At the PBEsol+D3(BJ) level, Al3AsN2 [P63mc, #186] shows a calculated band gap of 0.0 eV.
According to r2SCAN meta-GGA, Ga3Al2N4P [Cm] (+2% biaxial strain in the (010) plane) has an a-axis length of 11.08 Å, a lattice constant b of 3.255 Å, a c-axis length of 8.207 Å, a ρ_calc of 4.552 g/cm³, an average nearest-neighbor distance ⟨dNN⟩ of 1.987 Å and a minimum first-shell distance around P of 2.251 Å.